crystal & case & theory & remark & initial-state chemical shift of the Ga 1s binding energy from its mean in the defect-free film [eV] & Ga 1s binding energy shift in the initial-state approximation, relative to the same atom without the defect [eV] \\
\hline
In-Ga-O in the amorphous phase (In:Ga at. ratio 1:1) & Ga atom (bonded to 4 O; 3.87 Å from the defect) at interstitial H (charge +1; as a hydroxyl; nearest metals In at 2.4 Å, Ga at 2.4 Å, Ga at 2.5 Å, In at 2.6 Å and In at 3.8 Å) & r2SCAN & not checked against measurements; a learned potential made the glass; without the cell's charged background, about 0.2 eV higher per unit of positive charge; with the core hole its sign may differ & 0.02 & 0.12 \\
In-Ga-O in the amorphous phase (In:Ga at. ratio 1:5) & Ga atom (bonded to 5 O; 3.74 Å from the defect) at interstitial H (charge -1; as H on metal; nearest metals Ga at 1.7 Å, In at 1.8 Å, Ga at 2.3 Å, In at 2.8 Å and Ga at 3.6 Å) & r2SCAN & not checked against measurements; a learned potential made the glass; usually not the lowest form at this charge; without the cell's charged background, about 0.2 eV higher per unit of positive charge; with the core hole its sign may differ & 0.13 & -0.04 \\
a-In–Ga–Zn–O with cation ratio In:Ga:Zn = 2:1:2 & Ga atom (neighbours O at 1.85, 1.85 and 1.86 Å; H at 1.61 Å; nearest metal In at 3.03 Å; 1.61 Å from the defect) at an O vacancy holding one H (charge +1; as H on metal; the missing O was bonded to 2 Ga and 1 Zn; nearest metals Ga at 1.7 Å, Zn at 2.1 Å, Ga at 2.8 Å, Zn at 2.9 Å and In at 3.4 Å) & r2SCAN & not checked against measurements; a learned potential made the glass; includes a lasting rearrangement of the glass; without the cell's charged background, about 0.2 eV higher per unit of positive charge; with the core hole its sign may differ & 0.64 & 0.51 \\
amorphous Ga-Zn oxide (Ga:Zn = 1:2) & Ga atom (bonded to 4 O; 3.06 Å from the defect) at an O vacancy (charge +2; the missing O was bonded to 3 Zn; nearest metals Zn at 1.8 Å, Zn at 1.9 Å, Ga at 3.0 Å, Ga at 3.1 Å and Ga at 3.2 Å) & r2SCAN & not checked against measurements; a learned potential made the glass; includes a lasting rearrangement of the glass; without the cell's charged background, about 0.2 eV higher per unit of positive charge; with the core hole its sign may differ & -0.21 & 0.17 \\
Ga-Zn-O in the amorphous phase (Ga:Zn at. ratio 5:1) & Ga atom (bonded to 4 O; 2.87 Å from the defect) at an O vacancy (charge +2; the missing O was bonded to 3 Ga; nearest metals Ga at 1.9 Å, Ga at 2.8 Å, Ga at 2.9 Å, Ga at 3.1 Å and Ga at 3.6 Å) & r2SCAN & not checked against measurements; a learned potential made the glass; includes a lasting rearrangement of the glass; without the cell's charged background, about 0.2 eV higher per unit of positive charge; with the core hole its sign may differ & 0.11 & 0.42 \\
a-In–Ga–Zn–O with cation ratio In:Ga:Zn = 2:3:1 & Ga atom (bonded to 5 O; 3.62 Å from the defect) at an O vacancy (charge +2; the missing O was bonded to 2 In, 1 Ga and 1 Zn; nearest metals In at 2.0 Å, Zn at 2.0 Å, In at 2.4 Å, Ga at 2.6 Å and Ga at 3.6 Å) & r2SCAN & not checked against measurements; a learned potential made the glass; without the cell's charged background, about 0.2 eV higher per unit of positive charge; with the core hole its sign may differ & 0.10 & -0.06 \\
In-Ga-O in the amorphous phase (In:Ga at. ratio 1:2) & Ga atom (bonded to 5 O; 3.56 Å from the defect) at an O vacancy (charge 0; the missing O was bonded to 1 In and 2 Ga; nearest metals Ga at 1.5 Å, In at 1.9 Å, Ga at 2.4 Å, In at 3.2 Å and Ga at 3.6 Å) & r2SCAN & not checked against measurements; a learned potential made the glass; with the core hole its sign may differ & 0.24 & 0.02 \\
In-Ga-O in the amorphous phase (In:Ga at. ratio 2:1) & Ga atom (bonded to 6 O; 3.74 Å from the defect) at an O vacancy holding two H (charge +2; as one H on metal and a hydroxyl; the missing O was bonded to 2 In and 2 Ga; nearest metals Ga at 1.9 Å, In at 2.2 Å, In at 2.3 Å, Ga at 3.3 Å and Ga at 3.5 Å) & r2SCAN & not checked against measurements; a learned potential made the glass; without the cell's charged background, about 0.2 eV higher per unit of positive charge; with the core hole its sign may differ & 0.12 & 0.01 \\